| compound | space group | functional | result |
|---|---|---|---|
| cesium potassium cadmium fluoride Cs2KCdF6 | Fm-3m | r2SCAN | site-resolved magnetic moment (Cd) 0.20 μ_B; site-resolved magnetic moment (F) 0.14 μ_B |
| PdRb4SbCl12 | P4/mmm | r2SCAN+rVV10 | site-resolved magnetic moment (Pd) 0.07 μ_B; site-resolved magnetic moment (Sb) 0.11 μ_B |
| copper iron rhodium oxide CuFeRhO4 | P4122 | r2SCAN+U | site-resolved magnetic moment (Cu) -0.57 μ_B; site-resolved magnetic moment (Fe) 3.97 μ_B; site-resolved magnetic moment (Rh) -0.05 μ_B |
| francium rhenium fluoride FrReF6 | R-3m | r2SCAN | site-resolved magnetic moment (Re) 0.91 μ_B; site-resolved magnetic moment (F) 0.06 μ_B |
| potassium sodium plutonium fluoride K2NaPuF6 | P21/c | r2SCAN | site-resolved magnetic moment (Pu) 4.36 μ_B |
| cobalt nickel phosphide CoNi2P | Pnma | r2SCAN | site-resolved magnetic moment (Co) 1.54 μ_B; site-resolved magnetic moment (Ni) 0.14 μ_B |
| rubidium manganese uranium sulfide Rb2MnU2S6 | C2/m | r2SCAN+rVV10 | site-resolved magnetic moment (Mn) 4.39 μ_B; site-resolved magnetic moment (U) 1.96 μ_B |
| cesium bismuth copper bromide CsBiCuBr6 | P1 | r2SCAN+U+rVV10 | site-resolved magnetic moment (Cu) 0.46 μ_B |
| Rb3U3SnSe8 | R-3m | r2SCAN+rVV10 | site-resolved magnetic moment (U) 2.25 μ_B |
| sodium bismuth manganese selenide Na4Bi3MnSe8 | R-3m | r2SCAN+rVV10 | site-resolved magnetic moment (Mn) 4.12 μ_B |
| TlPuAs2O8 | C2/m | r2SCAN | site-resolved magnetic moment (Pu) 2.77 μ_B |
| AuCrSnSe3 | Cmcm | r2SCAN | site-resolved magnetic moment (Cr) 3.04 μ_B |
| manganese platinum silicide MnPtSi | Pnma | r2SCAN | site-resolved magnetic moment (Mn) 3.68 μ_B; site-resolved magnetic moment (Si) -0.12 μ_B |
| Rb2VBr2Cl4 | I4/mmm | r2SCAN+U+rVV10 | site-resolved magnetic moment (V) 0.98 μ_B |
| intermetallic MnFe14Co | Cmmm | r2SCAN | site-resolved magnetic moment (Mn) 3.37 μ_B; site-resolved magnetic moment (Co) 1.95 μ_B |
| iron sulfide Fe3S8 | R-3 | r2SCAN | site-resolved magnetic moment (Fe) 0.55 μ_B |
| MgCu6OF11 | P1 | r2SCAN+U | site-resolved magnetic moment (O) 0.14 μ_B |
| calcium uranium plutonium phosphide Ca2UPuP4 | P2/m | r2SCAN | site-resolved magnetic moment (U) 1.64 μ_B; site-resolved magnetic moment (Pu) 4.49 μ_B |
| SrNbB2O6 | P-1 | r2SCAN | site-resolved magnetic moment (Nb) 0.48 μ_B |
| K3Pu3VS8 | R-3m | r2SCAN+rVV10 | site-resolved magnetic moment (Pu) 4.51 μ_B; site-resolved magnetic moment (V) 1.82 μ_B |
| KNaPuF6 | P-31c | r2SCAN+U | site-resolved magnetic moment (Pu) 3.51 μ_B |
| copper ruthenium fluoride Cu3RuF8 | P21 | r2SCAN+U | site-resolved magnetic moment (Ru) 0.70 μ_B |
| cesium lanthanum plutonium oxide Cs3La3PuO8 | R-3m | r2SCAN+U | site-resolved magnetic moment (Pu) 3.58 μ_B |
| barium neptunium fluoride BaNpF6 | Fm-3m | r2SCAN | site-resolved magnetic moment (Np) 2.58 μ_B |
| V4Mn3Co | Pmmm | r2SCAN | site-resolved magnetic moment (Co) 1.12 μ_B |
| potassium scandium neptunium selenide K4ScNp3Se8 | R-3m | r2SCAN+rVV10 | site-resolved magnetic moment (Sc) 0.05 μ_B; site-resolved magnetic moment (Np) 3.73 μ_B |
| Li2CrV(PO4)2(OH)2 | P-1 | r2SCAN+U | site-resolved magnetic moment (Cr) 2.47 μ_B; site-resolved magnetic moment (V) 1.55 μ_B |
| iron rhodium sulfide FeRhS4 | P21/c | r2SCAN | site-resolved magnetic moment (Fe) 0.50 μ_B; site-resolved magnetic moment (Rh) 0.28 μ_B |
| intermetallic NbMo3Fe8 | P3m1 | r2SCAN | site-resolved magnetic moment (Nb) -0.23 μ_B |
| intermetallic Fe2Co2Pt3 | Cmmm | r2SCAN | site-resolved magnetic moment (Fe) 3.24 μ_B; site-resolved magnetic moment (Co) 2.12 μ_B |
| chromium titanium selenide Cr2TiSe4 | C2/m | r2SCAN | site-resolved magnetic moment (Cr) 3.16 μ_B; site-resolved magnetic moment (Ti) 1.14 μ_B |
| TlCr2Cl6 | P21/m | r2SCAN+U+rVV10 | site-resolved magnetic moment (Cr) 3.14 μ_B |